Simulation summary

HSE06-D3(BJ) on r2SCAN+rVV10 geometries gives one selenium atom on free-standing monolayer hexagonal BN with a Stone–Wales defect (the relaxed defect's two sides differ, and one is called the upper) (remark: r2SCAN+rVV10 missed the one such barrier measured; bonds of the sheet break open; new bonds form within the sheet; a lower site may be missing; the atom heals the defect; the atom probably desorbs more easily than it passes; partly strain, at r2SCAN+rVV10's lattice constant) a translocation barrier from the upper-side landing site of 3.10 eV and a ΔE‡ for passage from below, landing-site reference of 3.10 eV. r2SCAN+rVV10 gives one Se atom on free-standing monolayer 1H-WSe2 with two Se vacancies, one in each face and as close as they can be (remark: r2SCAN+rVV10 missed the one such barrier measured; bonds of the sheet break open; only between two bound sites, not for getting free; assumes that the spin changes freely; leaving the opening costs more; changing places with one of the sheet's atoms may be far easier) a barrier height for translocation through the sheet starting from where it lands of 2.66 eV.